Calculated properties

Q: What does r2SCAN+rVV10 give for one Mo atom on free-standing monolayer 1T-ZrS2 with one S vacancy in the upper face (where it lands from below)?
A: The Mo Bader charge is 0.39 e, the Hirshfeld spin population of Mo, N↑ − N↓ is 1.43 μB, the total magnetization is 2 μB, the minimum Mo–S separation is 2.33 Å and the minimum Mo–Zr separation is 2.89 Å.

Task: estimate the transition-state theory on rev-vdW-DF2//r2SCAN+rVV10 result for the reaction O-[C3H9Si]* + MoO2Cl2 → O-MoOCl2(O[C3H9Si])* at a full inhibitor layer of (dimethylamino)trimethylsilane (bound by SiMe3(NMe2) + H* → SiC3H9* + C2H7N; 2.5 per nm²), less one molecule per cell, on a-HfO2 (6.7 OH/nm²) (1.19 nm² surface unit cell, gas-phase pressure of 10 Pa) (remark: not checked against measurements; one patch of a glass that a learned potential made; with estimated vibrations).
Answer: log k (base 10, k in s⁻¹) for the surface reaction from the adsorbed state at 400 °C -1.8